Computed values

Formula  Symmetry  System  Method  Remark  Result
Na₅MnO₅  #15  FM ordering  PBE+U  -  highest spin magnetic moment among all atomic sites 2.314 μ_B
antiperovskite Sc₃InN  -  -  DFT (PBE)  -  N(E) within ~0.2 eV of EF 0.492 states/eV per atom
TaCrN₂  #156  nonmagnetic calculation  DFT-LDA  doubtful: it includes the strain energy of another functional's geometry  energy relative to the FM-initialized state -78.16 meV per Cr atom
TiSnSi₂O₈  #143  -  DFT (PBE)  -  hole effective mass mh* harmonically averaged over directions 1.587 m_0